SevenNet-0 (machine-learned potential) run on Cs2K2ZnBiSb (space group R3m, no. 160) finished: transverse speed of sound in a polycrystal = 1.154 km/s, elastic Debye temperature = 102.2 K
r²SCAN run on In2GaAlAs4 (space group Amm2) finished: calculated band gap = 0.59 eV
GAM run on Ni2AgAl3 (space group P3m1), (11-20) surface, 4.2 Å film finished: calculated band gap = 0.00 eV
rVV10 run on ZrNb2MoS8 (space group P3m1), neutral Mo-on-Nb antisite (site 2 of 2), 36-atom cell finished: density of states within about 0.4 eV of the Fermi level = 0.433 states/eV per atom, spin polarisation near the Fermi level = -4.37 %, largest spin moment on one atom = 0.297 μB
PBEsol run on MgLa2Zn3Al4 (space group P-4m2, no. 115), neutral Mg-on-La antisite, supercell size: 30 atoms finished: density of states within about 0.4 eV of the Fermi level = 0.368 states/eV per atom
PBEsol run on (100)-oriented HfFe4Ge2 surface (space group P4_2/mnm, no. 136), film thickness 3.5 Å finished: net magnetic moment = 0.90 μB/atom
MS2 run on SnSiO4 (space group P6_3mc, no. 186) (remark: doubtful) finished: hole mass (harmonic mean over directions) = 2.893 m_e
PBEsol+D3 run on SnGeSSe3 (space group P2_1/m, no. 11), Br-on-S substitution, substituted fraction x = 1/4 (remark: doubtful: it relaxed to a cell whose proportions differ from the given one's by over 8%) finished: calculated gap between filled and empty levels = 0.000 eV
v2-sregTM run on (100)-oriented Mg2PtPd3 surface (space group Cmmm, no. 65), film thickness 8.0 Å finished: density of states within about 0.2 eV of the Fermi level = 0.573 states/eV per atom
PET-OMat-S (machine-learned potential) run on Co2BiO6 (space group P-31m, no. 162) finished: shear modulus (Hill average) = 72.29 GPa, Young's modulus (Hill average) = 181.4 GPa, elastic constant C11 = 257.1 GPa, elastic constant C12 = 101.2 GPa, elastic constant C13 = 75.29 GPa, elastic constant C33 = 146.0 GPa
PBEsol run on Pb2CdSeTe2 (space group P3m1) (remark: without LO-TO splitting) finished: highest zone-center phonon frequency = 132 cm-1
r²SCAN run on antiperovskite La3PbC, neutral vacant Pb site, supercell size: 40 atoms finished: mean outward shift of the defect site's first shell of neighbours = 0.117 Å, largest shift of a host atom = 0.117 Å